First-principles data

Formula, Case, Method, Remark, Result
(10-13) TB in WC-type MoP, -, GGA-PBEsol, not checked against measurements, grain boundary energy 1.474 J/m²
bare cobalt(0001), "reaction Ru(dmbd)(CO)3 → Ru(dmbd)(CO)2* + CO* (Ru(dmbd)(CO)3 = tricarbonyl(2,3-dimethylbutadiene)ruthenium), 0.84 nm² cell, gas at 10 Pa", transition-state theory on optB88-vdW//r2SCAN+rVV10, r2SCAN+rVV10 missed its lab check on sticking probabilities, "log10 of the net rate per site in s⁻¹, ignoring competing reactions (150 °C) 4.2; log10 of the net rate per site in s⁻¹, ignoring competing reactions (250 °C) 4.1; log10 of the net rate per site in s⁻¹, ignoring competing reactions (350 °C) 4.1; log10 of the net rate per site in s⁻¹, ignoring competing reactions (450 °C) 4.1"
defect-free O site near the all-amorphous interface of SiO2 on InGaZnO4, "1.6 Å into the amorphous SiO2 from interface 1, total charge +1, reaction: O-H → H on another O, sought towards the channel's middle", HISS, one path at one site in one model; not checked against measurements, forward barrier 0.18 eV; reverse barrier 0.53 eV; reaction energy (final less initial state) -0.35 eV
P at the Σ7 (21-30)[0001] symmetric tilt grain boundary in hcp Ru, "most stable interstitial site, one solute atom per 0.61 nm²", r2SCAN meta-GGA, this method missed its lab check, segregation energy from a substitutional site in bulk Ru (negative if bound) -1.65 eV